First-principles data

PET-OMAD-S (machine-learned potential) run on InCu3O2 (No. 166), 10 GPa finished: average volume per atom = 13.4 A^3/atom
PBEsol run on CrZrCN (P4/mmm) finished: net spin moment = 0.53 μ_B/atom
PBEsol run on Hf4CrN5 (No. 87), biaxially strained by -2% in the (001) plane finished: net spin moment = 0.18 μ_B/atom
HSE06 run on Li2MnO2 (No. 71) (remark: not the ground state) finished: largest atomic spin magnetic moment = 2.590 Bohr magnetons